Crystal & Space group & Case & Theory & Result \\
\hline
Y$_5$GaN$_6$ & P$\bar{6}$m2 & - & r2SCAN meta-GGA & mean electron effective mass 0.39 electron masses \\
Ti4GeSi7 & C2 & -1.5% uniaxial strain along [001] & rev-vdW-DF2 & density of states within about 0.4 eV of the Fermi level 0.334 states/eV per atom \\